DFT results

r2SCAN run on YBi3O6 in C2 finished: ρ = 7.94 g/cc, atomisation energy per atom = 4.69 eV atom⁻¹
r²SCAN+rVV10 run on trigonal GaNi₁₂Te₂₀Cl₃ in No. 164 finished: ρ = 6.71 g/cc, energy relative to competing phases = 35 meV/atom, atomisation energy per atom = 3.56 eV atom⁻¹, Fermi-level density of states = 0.47 per eV per atom
r2SCAN run on rhombohedral Mn₁₅VNb₁₅Si in No. 160 finished: ρ = 8.43 g/cc, energy relative to competing phases = 113 meV/atom, atomisation energy per atom = 4.79 eV atom⁻¹, Fermi-level density of states = 0.36 per eV per atom
r2SCAN run on orthorhombic InPdRh₃FeMn₂ in No. 31 finished: ρ = 9.80 g/cc, energy relative to competing phases = 46 meV/atom, atomisation energy per atom = 4.66 eV atom⁻¹, Fermi-level density of states = 0.28 per eV per atom
r2SCAN run on monoclinic ReTaO₆ in No. 4 finished: ρ = 7.14 g/cc, energy relative to competing phases = 6 meV/atom, atomisation energy per atom = 6.34 eV atom⁻¹
r2SCAN run on tetragonal V₂TaHfNaGe₂O in No. 129 finished: ρ = 8.56 g/cc, energy relative to competing phases = 113 meV/atom, atomisation energy per atom = 5.40 eV atom⁻¹, Fermi-level density of states = 0.29 per eV per atom
rev-vdW-DF2 run on triclinic Sb₂Si₁₅As₁₆S₁₅ in No. 1 finished: ρ = 3.43 g/cc, energy relative to competing phases = 116 meV/atom
r²SCAN+rVV10 run on hexagonal Hf₃GeN₂ in No. 194 finished: ρ = 12.76 g/cc, energy relative to competing phases = 97 meV/atom, atomisation energy per atom = 7.10 eV atom⁻¹, Fermi-level density of states = 0.27 per eV per atom
r2SCAN run on orthorhombic TiHf₂O₆ in No. 61 finished: ρ = 8.47 g/cc, energy relative to competing phases = 45 meV/atom, atomisation energy per atom = 7.43 eV atom⁻¹
r2SCAN run on monoclinic V₄Sn₃O₁₆ in No. 12 finished: ρ = 4.41 g/cc, energy relative to competing phases = 133 meV/atom, atomisation energy per atom = 5.29 eV atom⁻¹
r2SCAN run on monoclinic PtK₃O₄ in No. 12 finished: ρ = 4.01 g/cc, energy relative to competing phases = 77 meV/atom, atomisation energy per atom = 3.61 eV atom⁻¹
r²SCAN+rVV10 run on monoclinic Ta₃Bi₂Cs₃O₁₂ in No. 11 finished: ρ = 6.41 g/cc, energy relative to competing phases = 63 meV/atom, atomisation energy per atom = 5.78 eV atom⁻¹
r²SCAN+rVV10 run on AgS3 in C2 finished: ρ = 3.96 g/cc, energy relative to competing phases = 105 meV/atom, atomisation energy per atom = 3.06 eV atom⁻¹
r²SCAN+rVV10 run on Ta8InTe in P4/nmm finished: ρ = 14.13 g/cc, atomisation energy per atom = 7.24 eV atom⁻¹, Fermi-level density of states = 0.936 per eV per atom
r2SCAN run on tetragonal Ru₂NbPr in No. 123 finished: ρ = 9.67 g/cc, Fermi-level density of states = 0.70 per eV per atom
r2SCAN run on monoclinic Bi₃AsO₆ in No. 15 finished: ρ = 7.98 g/cc, atomisation energy per atom = 3.96 eV atom⁻¹
r2SCAN run on tetragonal Hf₄O₅ in No. 87 finished: ρ = 12.03 g/cc, energy relative to competing phases = 509 meV/atom, atomisation energy per atom = 7.08 eV atom⁻¹, Fermi-level density of states = 0.31 per eV per atom
r2SCAN run on monoclinic Zn₃V₄Li in No. 12 finished: ρ = 6.28 g/cc, energy relative to competing phases = 67 meV/atom, atomisation energy per atom = 3.12 eV atom⁻¹, Fermi-level density of states = 0.58 per eV per atom
r²SCAN+rVV10 run on monoclinic AgLiKAsSe₂S₂ in No. 5 finished: ρ = 3.90 g/cc, energy relative to competing phases = 24 meV/atom, atomisation energy per atom = 3.23 eV atom⁻¹
r²SCAN+rVV10 run on monoclinic OsC₂O₂I₂ in No. 14 finished: ρ = 4.94 g/cc, energy relative to competing phases = 12 meV/atom, atomisation energy per atom = 5.21 eV atom⁻¹
r²SCAN+U+rVV10 run on LuCuO2 in R-3m finished: ρ = 7.82 g/cc
r2SCAN run on monoclinic Al₂BeCuLiS₅ in No. 4 finished: ρ = 2.72 g/cc, energy relative to competing phases = 30 meV/atom, atomisation energy per atom = 4.31 eV atom⁻¹
r2SCAN run on orthorhombic InIrCo₂Sc₁₂Si₂ in No. 71 finished: ρ = 4.65 g/cc, energy relative to competing phases = -1 meV/atom, atomisation energy per atom = 4.80 eV atom⁻¹, Fermi-level density of states = 0.20 per eV per atom
LDA run on Pd5Hg in C2/m finished: ρ = 13.61 g/cc, energy relative to competing phases = 34 meV/atom, Fermi-level density of states = 1.50 per eV per atom
r2SCAN run on Be2Al5Si2As9 in C2 finished: ρ = 3.85 g/cc, energy relative to competing phases = 34 meV/atom, atomisation energy per atom = 3.82 eV atom⁻¹
r2SCAN run on orthorhombic Ga₃NiYCa in No. 59 finished: ρ = 5.40 g/cc, energy relative to competing phases = 15 meV/atom, atomisation energy per atom = 3.86 eV atom⁻¹, Fermi-level density of states = 0.54 per eV per atom
r2SCAN run on monoclinic MgCa₅Li₈Si₄N₁₂ in No. 12 finished: ρ = 2.84 g/cc, energy relative to competing phases = 4 meV/atom, atomisation energy per atom = 4.50 eV atom⁻¹
r²SCAN+D4 run on rhombohedral Sc₆AsTe₇I₇ in No. 155 finished: ρ = 4.76 g/cc
r²SCAN+rVV10 run on BaAgC4 in P6/mmm finished: ρ = 4.84 g/cc, energy relative to competing phases = 11 meV/atom, atomisation energy per atom = 6.20 eV atom⁻¹, Fermi-level density of states = 0.31 per eV per atom
r²SCAN+rVV10 run on rhombohedral Pb₂Na₂TeSe₂ in No. 166 finished: ρ = 6.11 g/cc, energy relative to competing phases = 27 meV/atom, atomisation energy per atom = 3.18 eV atom⁻¹
r2SCAN run on orthorhombic RhLuO₃ in No. 62 finished: ρ = 9.73 g/cc, energy relative to competing phases = -34 meV/atom, atomisation energy per atom = 6.03 eV atom⁻¹
r²SCAN+rVV10 run on orthorhombic Ga₂PbS₄ in No. 70 finished: ρ = 4.90 g/cc, energy relative to competing phases = -15 meV/atom, atomisation energy per atom = 3.89 eV atom⁻¹; vs experiment: density 4.92 g/cm³ (orthorhombic, calculated from X-ray cell)